With PET-OMat-S (machine-learned potential), we obtain for NaCl-type cadmium monosulfide a second-order elastic constant C<sub>44</sub> of 33.38 GPa, a Poisson's ratio ν<sub>H</sub> in the Hill approximation of 0.287, a longitudinal sound speed in the polycrystalline material of 4.365 km/s, a transverse wave speed c<sub>T</sub> in a polycrystalline solid of 2.386 km/s and a Debye temperature Θ<sub>D</sub> from the average sound velocity of 287.8 K. When CdS (P63mc) is measured, the Poisson's ratio is 0.38 and the longitudinal speed of sound is 4.5 km/s (single crystal, 300 K, piezoelectrically active mode). When CdS (wurtzite, P63mc) is measured, the transverse speed of sound is 1.84 km/s and the Debye temperature is 219 K (0 K).
With PET-OMat-S (machine-learned potential), we obtain for tetragonal Ru<sub>3</sub>WSi<sub>2</sub> (P4/mmm) a second-order elastic constant C<sub>44</sub> of 114.4 GPa and a Poisson's ratio ν<sub>H</sub> in the Hill approximation of 0.296.
With MACE-MPA-0 (machine-learned potential), we obtain for tetragonal Pd<sub>5</sub>Y<sub>2</sub>Ge<sub>2</sub> (P4/mmm) a second-order elastic constant C<sub>44</sub> of 44.16 GPa, an ω<sub>max</sub>(Γ) of the simulation cell of 222.6 cm^-1, a Poisson's ratio ν<sub>H</sub> in the Hill approximation of 0.350, a longitudinal sound speed in the polycrystalline material of 4.347 km/s, a transverse wave speed c<sub>T</sub> in a polycrystalline solid of 2.089 km/s and a Debye temperature Θ<sub>D</sub> from the average sound velocity of 266.3 K.
With SevenNet-l3i5 (machine-learned potential), we obtain for tetragonal CuNi<sub>2</sub>W (P4/mmm) a second-order elastic constant C<sub>44</sub> of 115.3 GPa, a Poisson's ratio ν<sub>H</sub> in the Hill approximation of 0.364, a longitudinal sound speed in the polycrystalline material of 5.383 km/s, a transverse wave speed c<sub>T</sub> in a polycrystalline solid of 2.491 km/s and a Debye temperature Θ<sub>D</sub> from the average sound velocity of 361.4 K.
With PET-OMat-S (machine-learned potential), we obtain for CoAuSn2 (P-3m1) a second-order elastic constant C<sub>44</sub> of 47.57 GPa and a Poisson's ratio ν<sub>H</sub> in the Hill approximation of 0.325.
Calculations on tetragonal Ti<sub>4</sub>SiBi<sub>2</sub> (I4/mcm) with MACE-MPA-0 (machine-learned potential) yield a second-order elastic constant C<sub>44</sub> of 52.21 GPa, a Poisson's ratio ν<sub>H</sub> in the Hill approximation of 0.263, a longitudinal sound speed in the polycrystalline material of 4.662 km/s, a transverse wave speed c<sub>T</sub> in a polycrystalline solid of 2.644 km/s and a Debye temperature Θ<sub>D</sub> from the average sound velocity of 325.2 K.
Calculations on rhombohedral SnCu<sub>2</sub>Br<sub>6</sub> (R-3) with rVV10 yield a second-order elastic constant C<sub>44</sub> of 5.04 GPa and a Poisson's ratio ν<sub>H</sub> in the Hill approximation of 0.310.
With PET-MAD-S 1.6 (machine-learned potential), we obtain for tetragonal Al<sub>2</sub>Rh<sub>2</sub>Ca (P4/mbm) a second-order elastic constant C<sub>44</sub> of 32.22 GPa, a Poisson's ratio ν<sub>H</sub> in the Hill approximation of 0.323, a longitudinal sound speed in the polycrystalline material of 5.577 km/s, a transverse wave speed c<sub>T</sub> in a polycrystalline solid of 2.849 km/s and a Debye temperature Θ<sub>D</sub> from the average sound velocity of 376.4 K.
With EAM (force field), we obtain for Co2PtNi (I4/mmm) a second-order elastic constant C<sub>44</sub> of 92.00 GPa, a Poisson's ratio ν<sub>H</sub> in the Hill approximation of 0.366, a longitudinal sound speed in the polycrystalline material of 4.560 km/s, a transverse wave speed c<sub>T</sub> in a polycrystalline solid of 2.099 km/s and a Debye temperature Θ<sub>D</sub> from the average sound velocity of 309.7 K.
With SevenNet-l3i5 (machine-learned potential), we obtain for tetragonal FeHf<sub>4</sub>Si (P4/mcc) a second-order elastic constant C<sub>44</sub> of 29.42 GPa, a Poisson's ratio ν<sub>H</sub> in the Hill approximation of 0.417, a longitudinal sound speed in the polycrystalline material of 3.801 km/s, a transverse wave speed c<sub>T</sub> in a polycrystalline solid of 1.435 km/s and a Debye temperature Θ<sub>D</sub> from the average sound velocity of 183.0 K.
With PET-OMat-S (machine-learned potential), we obtain for tetragonal SrRuFeGe2 (#119) a second-order elastic constant C<sub>44</sub> of 53.54 GPa and a Poisson's ratio ν<sub>H</sub> in the Hill approximation of 0.270.
Calculations on trigonal Hf<sub>2</sub>ScN<sub>3</sub> (P-3m1) with PET-OMat-S (machine-learned potential) yield a second-order elastic constant C<sub>44</sub> of 167.7 GPa, a Poisson's ratio ν<sub>H</sub> in the Hill approximation of 0.227, a longitudinal sound speed in the polycrystalline material of 6.442 km/s, a transverse wave speed c<sub>T</sub> in a polycrystalline solid of 3.828 km/s and a Debye temperature Θ<sub>D</sub> from the average sound velocity of 557.3 K.
With MACE-MPA-0 (machine-learned potential), we obtain for rhombohedral CrCsSe<sub>2</sub> (R-3m) a second-order elastic constant C<sub>44</sub> of 20.07 GPa, a Poisson's ratio ν<sub>H</sub> in the Hill approximation of 0.247, a longitudinal sound speed in the polycrystalline material of 3.486 km/s, a transverse wave speed c<sub>T</sub> in a polycrystalline solid of 2.021 km/s and a Debye temperature Θ<sub>D</sub> from the average sound velocity of 223.0 K.
With MACE-MPA-0 (machine-learned potential), we obtain for InGeGaTe3 (P3m1) a second-order elastic constant C<sub>44</sub> of 24.46 GPa, a Poisson's ratio ν<sub>H</sub> in the Hill approximation of 0.293, a longitudinal sound speed in the polycrystalline material of 3.317 km/s, a transverse wave speed c<sub>T</sub> in a polycrystalline solid of 1.794 km/s and a Debye temperature Θ<sub>D</sub> from the average sound velocity of 196.1 K.
Calculations on trigonal Al<sub>5</sub>Co (P-3m1) with EAM (force field) yield a second-order elastic constant C<sub>44</sub> of 30.53 GPa, a Poisson's ratio ν<sub>H</sub> in the Hill approximation of 0.310, a longitudinal sound speed in the polycrystalline material of 5.920 km/s, a transverse wave speed c<sub>T</sub> in a polycrystalline solid of 3.104 km/s and a Debye temperature Θ<sub>D</sub> from the average sound velocity of 413.1 K.
With PET-OMat-S (machine-learned potential), we obtain for trigonal GaCrTaC (P-3m1) a second-order elastic constant C<sub>44</sub> of 131.5 GPa, a Poisson's ratio ν<sub>H</sub> in the Hill approximation of 0.234, a longitudinal sound speed in the polycrystalline material of 5.523 km/s, a transverse wave speed c<sub>T</sub> in a polycrystalline solid of 3.253 km/s and a Debye temperature Θ<sub>D</sub> from the average sound velocity of 456.9 K.
Calculations on tetragonal Pt<sub>12</sub>WMo<sub>2</sub> (I4/m) with PET-MAD-S 1.6 (machine-learned potential) yield a second-order elastic constant C<sub>44</sub> of 132.9 GPa, an ω<sub>max</sub>(Γ) of the simulation cell of 185.5 cm^-1, an E<sub>mix</sub> (ref. MoPt<sub>4</sub> and WPt<sub>4</sub>, both I4/m) of 0.415 meV/atom, a Poisson's ratio ν<sub>H</sub> in the Hill approximation of 0.310, a longitudinal sound speed in the polycrystalline material of 4.471 km/s and a transverse wave speed c<sub>T</sub> in a polycrystalline solid of 2.347 km/s.
With PET-OMAD-S (machine-learned potential), we obtain for Zr6GaBi2 (P-62m) a second-order elastic constant C<sub>44</sub> of 59.05 GPa, an ω<sub>max</sub>(Γ) of the simulation cell of 262.7 cm^-1, a Poisson's ratio ν<sub>H</sub> in the Hill approximation of 0.305, a longitudinal sound speed in the polycrystalline material of 4.311 km/s, a transverse wave speed c<sub>T</sub> in a polycrystalline solid of 2.284 km/s and a Debye temperature Θ<sub>D</sub> from the average sound velocity of 270.7 K.
With SevenNet-l3i5 (machine-learned potential), we obtain for hexagonal Zn<sub>12</sub>NbTa<sub>3</sub> (P-6m2) a second-order elastic constant C<sub>44</sub> of 18.38 GPa, an ω<sub>max</sub>(Γ) of the simulation cell of 213.1 cm^-1, an E<sub>mix</sub> (ref. TaZn<sub>3</sub> and NbZn<sub>3</sub>, both P-6m2) of -0.990 meV/atom and a Poisson's ratio ν<sub>H</sub> in the Hill approximation of 0.437.
Calculations on rhombohedral MgBaS<sub>2</sub>O<sub>8</sub> (R-3) with SevenNet-0+D3(BJ) (machine-learned potential) yield a second-order elastic constant C<sub>44</sub> of 40.35 GPa and a Poisson's ratio ν<sub>H</sub> in the Hill approximation of 0.241.
With PET-OMat-S (machine-learned potential), we obtain for tetragonal CrFeYSi<sub>2</sub> (I-4m2) a second-order elastic constant C<sub>44</sub> of 79.94 GPa, a Poisson's ratio ν<sub>H</sub> in the Hill approximation of 0.266, a longitudinal sound speed in the polycrystalline material of 6.269 km/s, a transverse wave speed c<sub>T</sub> in a polycrystalline solid of 3.539 km/s and a Debye temperature Θ<sub>D</sub> from the average sound velocity of 467.8 K.
Calculations on trigonal In<sub>2</sub>SrGe<sub>2</sub>O<sub>8</sub> (P-3) with DFT-PBEsol yield a second-order elastic constant C<sub>44</sub> of 13.78 GPa, an ω<sub>max</sub>(Γ) of the simulation cell of 966.0 cm^-1, a Poisson's ratio ν<sub>H</sub> in the Hill approximation of 0.395, a longitudinal sound speed in the polycrystalline material of 4.798 km/s, a transverse wave speed c<sub>T</sub> in a polycrystalline solid of 2.002 km/s and a Debye temperature Θ<sub>D</sub> from the average sound velocity of 262.6 K.
With SevenNet-0 (machine-learned potential), we obtain for tetragonal Pd<sub>9</sub>Sc<sub>2</sub>Te (P4/mmm) a second-order elastic constant C<sub>44</sub> of 9.81 GPa and a Poisson's ratio ν<sub>H</sub> in the Hill approximation of 0.429.
Calculations on Sc5Co4Ga (P4/mmm) with PET-OMat-S (machine-learned potential) yield a second-order elastic constant C<sub>44</sub> of 54.73 GPa, a Poisson's ratio ν<sub>H</sub> in the Hill approximation of 0.297, a longitudinal sound speed in the polycrystalline material of 5.557 km/s, a transverse wave speed c<sub>T</sub> in a polycrystalline solid of 2.987 km/s and a Debye temperature Θ<sub>D</sub> from the average sound velocity of 394.0 K.